1. Sb₃AsSe₆ (space group #11), 2D sheet, 2 ML: rev-vdW-DF2 CBM depth below vacuum 4.58 eV
2. Hf2S (space group P63/mmc), Sb substituting for Hf, 1 in 16: PBEsol substitutional energy 1.38 eV